Computed values

PBEsol, on the structure from vdW-DF3-opt2, of the electrons alone gives orthorhombic AuPO3 [C222_1] an index of refraction (GGA-PBEsol) of 1.867 and a PBEsol birefringence of 0.170. PBEsol, on the structure from r2SCAN+rVV10, of the electrons alone, at long wavelengths predicts that orthorhombic PdNaCsP2 [Cmcm] has an index of refraction (GGA-PBEsol) of 3.169 and a PBEsol birefringence of 1.272. PBEsol, on the structure from r2SCAN+rVV10, of the electrons alone predicts that TlGaTe2 [I4/mcm] has an index of refraction (GGA-PBEsol) of 3.803 and a PBEsol birefringence of 0.117. PBEsol, on the structure from rev-vdW-DF2, of the electrons alone predicts that monoclinic Ge2ICl7 [Cm] has an index of refraction (GGA-PBEsol) of 1.709 and a PBEsol birefringence of 0.052. PBEsol, on the structure from r2SCAN+rVV10, of the electrons alone, at long wavelengths gives monoclinic AgSb2Se3Cl [P2_1/m] an index of refraction (GGA-PBEsol) of 3.954 and a PBEsol birefringence of 1.360. PBEsol, on the structure from r2SCAN, of the electrons alone, at long wavelengths predicts that orthorhombic HfLiRbSe3 [Cmcm] has an index of refraction (GGA-PBEsol) of 2.704 and a PBEsol birefringence of 0.853.